In3Ga3SSe5 (Cm), +1.5% biaxial strain in the (001) plane, other dimensions held by rVV10 (remark: without LO-TO splitting) → highest zone-center phonon 287 cm-1